When the (10-17) surface of Ba5OS4 [R-3m] is calculated with r2SCAN+rVV10, the surface energy is 0.5 J/m².
We ran r2SCAN+rVV10 on rhombohedral BiInSe₃ [R3m, #160] and found that its net moment is 0.0 μB per atom.